Computed values

crystal	space group	case	theory	remark	result
In4AlAs3Sb2	Imm2	-	DFT (r2SCAN)	-	Voigt–Reuss–Hill shear modulus 27.74 GPa; Hill-averaged Young's modulus 71.00 GPa; Poisson's ratio (Voigt–Reuss–Hill average) 0.280; H_V (empirical estimate) 4.189 GPa; longitudinal sound velocity v_l (polycrystalline) 4.133 km s⁻¹
BaPdCuGa	R3m	-	DFT (r2SCAN)	-	volume per atom 23.4 Å³ per atom
Be8CoIrAl2	P-4m2	uniaxially strained by +1% along [100], zero transverse strain	PBEsol0	doubtful: the k-points may have missed a band edge, or a crossing of bands	computed direct band gap 1.595 eV
Li2MoSe4	Fd-3m	-	DFT-PBEsol	without LO-TO splitting	highest optical phonon frequency at Γ 339 cm^-1